DFT results

[DFT-PBEsol] Pb2Si3 in C2/m: energy of formation = 0.3 eV/atom